compound & space group & system & theory & remark & surface formation energy [J/m2] \\
\hline
(010)-oriented LiPbOI surface & C2/m, monoclinic & 4.1 Å film & r²SCAN+rVV10 & doubtful: it includes the strain energy of another functional's geometry & 0.32 \\